Computed values

compound	space group	case	theory	cleavage energy [J/m2]
Hf3ZrSSe7	Cm	sheet, 2 layers	PET-MAD-S 1.6+D3(BJ) (machine-learned potential)	0.3